{"compound": "Gd₂CaK₇B₁₅O₃₀", "space_group": "R32", "method": "HSE06", "calculated band gap E_g [eV]": 6.02}
{"compound": "AgCaSrSi₃", "space_group": "Fmmm", "method": "r2SCAN", "ε′(633 nm)": 13, "optical dielectric constant (imaginary part, 633 nm)": 11}
{"compound": "InNi₅Y₁₂", "space_group": "Immm", "method": "r2SCAN", "n(Y 4d) per atom summed over filled states": 2.1, "occupied Y 4d band center relative to the Fermi level [eV]": -1.48, "n(Ni 3d) per atom summed over filled states": 8.9, "occupied Ni 3d band center relative to the Fermi level [eV]": -2.04, "n(In 5s) per atom summed over filled states": 1.2, "occupied In 5s band center relative to the Fermi level [eV]": -5.61}
{"compound": "Ba2PtSn6", "space_group": "P-3m1", "method": "r2SCAN", "ħω_p [eV]": 3.84, "√⟨v_F²⟩ [×10⁵ m/s]": 6.78, "ρ_0λ product [×10⁻¹⁶ Ω m²]": 24.2, "lowest plasma frequency ω_p [eV]": 3.47, "Drude plasma energy (maximum over directions) [eV]": 4.01, "ρλ along the most favorable axis [×10⁻¹⁶ Ω m²]": 22.3}
{"compound": "Pu₂CeSr₃N₆", "space_group": "C2/m", "method": "r²SCAN shifted to the HSE06 gap", "long-wavelength refractive index": 2.91, "electronic dielectric constant": 8.44, "index of refraction n for 589 nm light": 3.30, "optical anisotropy Δn in the long-wavelength limit": 0.232, "optical anisotropy Δn (589 nm)": 1.184, "lowest photon energy with direct absorption coefficient α_dir ≥ 1 μm⁻¹ [eV]": 1.35}
{"compound": "La₃Sb₂O", "space_group": "Pnma", "method": "r²SCAN+rVV10", "formation energy per atom [eV atom⁻¹]": -2.06}
{"compound": "RuNiSrAs₂", "space_group": "I4̄m2", "method": "r2SCAN", "average QTAIM atomic volume of Sr [Å^3]": 19.0, "average QTAIM atomic volume of Ni [Å^3]": 13.1, "average QTAIM atomic volume of Ru [Å^3]": 18.3, "average QTAIM atomic volume of As [Å^3]": 22.9}
{"compound": "Tl₂KF₃", "space_group": "Immm", "method": "r2SCAN", "average QTAIM atomic volume of K [Å^3]": 19.0, "average QTAIM atomic volume of Tl [Å^3]": 28.4, "average QTAIM atomic volume of F [Å^3]": 15.9}